First-principles data

The reaction C6H4N3* + H2 → benzotriazole + H* at a full inhibitor layer of benzotriazole (bound by benzotriazole + OH* → C6H4N3* + H2O; 3.6 per nm²) on a-Al2O3 with a surface OH coverage of 7.2 per nm² (A = 1.11 nm² per cell) was studied in r2SCAN+rVV10 (remark: this method missed its lab check on layers' densities and losses; one patch of a glass that a learned potential made; other bonds change too; the slab has a lower form), where its transition-state energy relative to the separated reactants equals 1.41 eV, its ΔE, separated reactants → adsorbed products equals 0.40 eV, its E(separated products) − E(separated reactants) equals 1.85 eV and its desorption energy of the gaseous by-product equals 1.45 eV.